At the rev-vdW-DF2 level, Mo/N-terminated β-Mo2N(001) with adsorbed CH2CHC (remark: this method missed its lab check; the program warned about an electronic state) shows a formation energy ΔEf with respect to gaseous CH4 and H2 of 2.12 eV.